Simulation summary

Formula  Symmetry  System  Functional  Remark  Result
Cu3Au-type PtNi3  -  -  PBEsol  -  density of states N(E) averaged over approximately E_F ± 0.4 eV 1.506 states/eV per atom; spin polarisation near the Fermi level -50.38 %; maximum local spin moment 0.709 μB
Zr3PdCu2Al3  P31m  neutral Zr-on-Cu antisite defect (ZrCu), relative to the pure elements, supercell of 27 atoms  OFR2  doubtful: it includes the strain energy of another functional's geometry  energy of formation 2.47 eV
K2H2FeOF5  C2/c  -  r2SCAN  -  maximum local spin moment 4.148 μB
Y3PtZn3Si2  -  (10-10) slab, thickness ≈ 12 Å, indices referred to the ordered cell  HSE06  -  density of states N(E) averaged over approximately E_F ± 0.2 eV 0.350 states/eV per atom
Sn2Si5  P1  P at the Si position (PSi) (site 7 of 10), substituted fraction x = 1/20  SCAN  -  density of states N(E) averaged over approximately E_F ± 0.4 eV 0.189 states/eV per atom
SrEu3Mg4Bi8  Amm2  -  PBEsol  -  volume per atom 29.2 Å^3/atom
Fe2Al3  I4/mmm  (001) surface plane, 21.4 Å slab  WC  -  density of states N(E) averaged over approximately E_F ± 0.2 eV 0.858 states/eV per atom; maximum local spin moment 0.000 μB; spin polarisation near the Fermi level -8.66 %
Sr3Zn3Al  P-1  -  rev-vdW-DF2  -  density of states N(E) averaged over approximately E_F ± 0.4 eV 0.718 states/eV per atom